| Compound | Case | Functional | Remark | Result |
|---|---|---|---|---|
| Si(001)-(2×1) surface terminated with hydrogen except at the reaction site | those unreacted Si-H bonds that were held in place (14 per cell) around the step Cl* + H* → HCl(g) (with one atom from each of two neighbouring top atoms that aren't dimerised (GeH-Cl and GeH-H); each site atom also has an outer H), 2.4 nm² supercell | finite-field PBEsol | not checked against measurements; the product may have lower forms; each bond is taken as a local mode | summed IR stretch intensity (after the step, E ⊥ surface) 185 km/mol |
| dried amorphous SiO2, with strained, exposed Si and 1.4 free OH per nm² | those unreacted O-H bonds that were held in place (1 per cell) around the step O-H* + HfCl4 → O-HfCl3* + HCl, 1.5 nm² cell | finite-field PBEsol | not checked against measurements; one small patch, and a learned potential made the glass; the product may have lower forms; each bond is taken as a local mode | summed IR stretch intensity (after the step, E ⊥ surface) 0.0 km/mol |
| amorphous HfO2 with 6.7 OH per nm² | those unreacted O-H bonds that were held in place (5 per cell) around the step O-H* + SiMe3(NMe2) → O-SiMe3* + HNMe2, 1.2 nm² cell | finite-field PBEsol | not checked against measurements; one small patch, and a learned potential made the glass; each bond is taken as a local mode | integrated molar absorption coefficient summed over their IR stretching bands (before the step, field normal to the surface) 359 km/mol |